Computed values

## HfTiSSe3 (space group C2/m), sheet, 2 layers
r2SCAN+D3(BJ) results
cleavage energy: 0.39 J/m²

## Mo5S6Se4 (space group Cm), sheet, 2 layers
PET-MAD-S 1.6+D3(BJ) (machine-learned potential) results
cleavage energy: 0.48 J/m²

## monoclinic Mo2 Se3 Te3 W1 (space group #8), atomically thin sheet, 2 layers
HSE06+D3 results
cleavage energy: 0.36 J/m²

## monoclinic Br6 Cd1 V2 (space group #12), atomically thin sheet, 2 layers
rVV10 results
remark: not the ground state
cleavage energy: 0.28 J/m²

## monoclinic Au1 P1 S2 (space group #6), atomically thin sheet, 1 layer
LDA results
cleavage energy: 0.27 J/m²

## orthorhombic S1 Se1 Zr1 (space group #31), atomically thin sheet, 2 layers
HSE06+D3 results
cleavage energy: 0.24 J/m²

## rhombohedral S1 Sb2 Te2 (space group #166), atomically thin sheet, 2 layers
HSE06+D3 results
cleavage energy: 0.25 J/m²

## monoclinic Hf1 S4 Se4 Sn3 (space group #8), atomically thin sheet, 1 layer
MACE-MPA-0+D3(BJ) (machine-learned potential) results
cleavage energy: 0.41 J/m²

## monoclinic ordered GaSe$_{0.75}$S$_{0.25}$ (space group #8), atomically thin sheet, 2 layers
SevenNet-l3i5+D3(BJ) (machine-learned potential) results
cleavage energy: 0.31 J/m²

## gamma-indium monoselenide, atomically thin sheet, 2 layers
PET-MAD-S 1.6+D3(BJ) (machine-learned potential) results
cleavage energy: 0.30 J/m²

## monoclinic S6 Ti1 Zr2 (space group #12), atomically thin sheet, 2 layers
vdW-DF-cx results
cleavage energy: 0.38 J/m²

## SbNbSe4 (space group C2/m), sheet, 1 layer
r2SCAN+D3(BJ) results
cleavage energy: 0.32 J/m²